[DFT (r2SCAN)] K3BiO (space group P1), (012) slab (remark: may be polar): surface energy = 0.2 J m-2
[DFT (r2SCAN)] WTeS (space group P63mc), (10-13) surface (remark: may be polar): surface energy = 0.7 J m-2
[DFT (r2SCAN)] TiPt2Zn (space group Pmmn), (010) slab: surface energy = 1.6 J m-2
[DFT (r2SCAN)] full-Heusler MgPd2Sb, (210) slab (remark: perhaps lowered by a distortion): surface energy = 0.9 J m-2
[DFT (r2SCAN)] RhPd3In3Ga (space group P4/nmm), (113) slab: surface energy = 0.9 J m-2
[r2SCAN+D4] AlTe3 (space group Ibam), (101) slab (remark: perhaps lowered by a distortion): surface energy = 0.2 J m-2
[DFT (PBEsol)] HgZr4N3 (space group P63/mmc), (10-10) slab: surface energy = 1.9 J m-2
[r2SCAN+rVV10] Cs2AgH2I2F3 (space group C2), (021) surface: surface energy = 0.2 J m-2
[DFT (r2SCAN)] BeSiAs2 (space group Pna21), (100) slab: surface energy = 0.9 J m-2
[DFT (r2SCAN)] V2W (space group I4/mmm), (110) slab: surface energy = 2.9 J m-2
[DFT (r2SCAN)] NbMoO4 (space group P-1), (011) slab: surface energy = 1.6 J m-2
[DFT (r2SCAN)] Ca2Al2O5 (space group Ima2), (310) surface (remark: may be polar): surface energy = 1.6 J m-2
[r2SCAN+rVV10] Pb3Te4 (space group R-3m), (11-26) slab: surface energy = 0.3 J m-2
[r2SCAN+rVV10] Cs2AgAsTe4 (space group Fddd), (012) slab: surface energy = 0.2 J m-2
[r2SCAN+rVV10] GaAl4N5 (space group P63mc), (10-10) surface: surface energy = 2.5 J m-2
[DFT (PBEsol)] TiWN3 (space group Cmcm), (010) slab: surface energy = 1.2 J m-2